Crystal, Symmetry, System, Method, Electron affinity χ [eV]
S4 Se2 Sn3, -, "neutral Se-on-Sn antisite (next to 5 S and 1 Se) in a sheet, 27-atom simulation cell", r²SCAN, 5.05
Ba1 Bi1 Hg1 Na1, F-43m, "(110) surface plane, 8.5 Å thick", r2SCAN+SOC, 3.02
As1 Bi1 K6, P-6m2, "(11-20) surface plane, 11.9 Å thick", HSE, 2.18
At4 Mg1 Sn1, -, atomically thin sheet, rMS-RPBEl, 3.30